1. tetragonal BaO$_{6}$SnZr$_{2}$ [P4/mmm]: SevenNet-l3i5 (machine-learned potential) atomic volume 15.1 Å³/atom
2. trigonal C$_{4}$Si$_{2}$TaW [P3m1]: SCAN (remark: doubtful: it includes the strain energy of another functional's geometry) E$_{form}$ 0.11 eV per atom
3. MgCd2Te3 [P3m1], -1% biaxial strain in the (0001) plane: HSE06@PBE calculated minimum direct energy gap 1.913 eV
4. monoclinic ordered Cd$_{0.5}$Zn$_{0.5}$MoO$_{4}$ [P2], +1.6% biaxial strain in (100), no Poisson relaxation: DFT (PBE) calculated minimum direct energy gap 2.321 eV
5. orthorhombic ordered Mg$_{0.8}$Cd$_{0.2}$O [Immm], at a pressure of 2 GPa: mBJ calculated energy gap 4.12 eV
6. monoclinic ordered PbSi$_{0.5}$Ge$_{1.5}$ [Cm], +3.6% [001] uniaxial strain: DFT (PBEsol) D(E) averaged from about 0.2 eV below to about 0.2 eV above E$_{F}$ 0.118 states/eV per atom, strain energy per atom 5.414 meV/atom, uniaxial normal stress (compression negative) 1.850 GPa
7. monoclinic AlAs$_{3}$GaIn [Cm], Cm ordering, 71% unlike pairs: DFT-LDA atomic volume 23.9 Å³/atom
8. monoclinic O$_{8}$ScTa$_{2}$Y [P2]: DFT (PBEsol) (remark: doubtful: it includes the strain energy of another functional's geometry) E$_{form}$ -3.47 eV per atom